PW91 run on LuNi2P2C (I4/mmm) (remark: doubtful: it includes the strain energy of another functional's geometry) finished: formation energy = -0.5 eV/atom
PET-OMat-S+D3(BJ) (machine-learned potential) run on ordered MoSe1.5Te0.5 (P3m1), P3m1 atomic arrangement with 15% mixed pairs finished: energy relative to the P3m1 order with 6% unlike pairs = 0.202 meV/atom
DFT-PBE run on mixed-valence perovskite CsAuCl3 finished: theoretical smallest direct gap = 0.935 eV
DFT-PBE run on Bi3AlO6 (R3) finished: theoretical band gap = 2.3 eV
DFT (LDA) run on B2 MnRh (remark: doubtful: the run may have ended in a false, metastable or unconverged electronic or spin state) finished: density of states within about 0.2 eV of the Fermi level = 3.427 states/eV per atom, mean Fermi velocity = 1.803 10⁵ m/s, largest spin moment on one atom = 0.000 μB [expt.: MnRh (tetragonal CuAu (L1_0) type, P4/mmm): ordered moment 2.3 μB (for Mn, 77 K, neutron diffraction)]
PBE+U run on NaCrGa4O8 (Pmna) finished: magnetic moment = 0.2 μB/atom
DFT-PBE run on TaSiC2 (P3m1), under biaxial strain of -1% in the (0001) plane finished: strain normal to the (0001) plane = 0.555 %
MACE-MPA-0 (machine-learned potential) run on Li5TaS5 (C2/m) (remark: without LO-TO splitting) finished: highest zone-center phonon = 382 cm-1
DFT-PBE run on magnesium plumbide (Fm-3m), under biaxial strain of +0.75% in the (001) plane (remark: doubtful: the k-mesh, or the interpolation on it, may be too coarse) finished: density of states within about 0.2 eV of the Fermi level = 0.118 states/eV per atom
PBE+U run on Gd2Au2Cd (P4/mbm) finished: largest spin moment on one atom = 7.000 μB
WC run on tetragonal perovskite barium titanate finished: theoretical band gap = 1.8 eV [expt.: band gap 3.3 eV (perovskite, approximate)]
DFT-PBE run on rubidium hexafluoroplatinate(IV) (P-3m1) (remark: without LO-TO splitting) finished: highest zone-center phonon = 550 cm-1